Calculated properties

DFT-r2SCAN predicts that an O atom (bonded to 2 In and 2 Zn; 3.67 Å from the defect) (the lower in coupling of 2 such) at interstitial H (charge +1; as a hydroxyl; nearest metals Zn at 2.5 Å, Zn at 2.5 Å, In at 2.8 Å, In at 2.8 Å and Ga at 2.9 Å) in low-density amorphous InGaZnO4 (5.24 g/cm³) (remark: such values missed their lab check; a learned potential made the glass; includes a lasting rearrangement of the glass) has a ¹⁷O quadrupole coupling constant (C_Q) of 0.99 MHz and an EFG asymmetry parameter η of 0.41.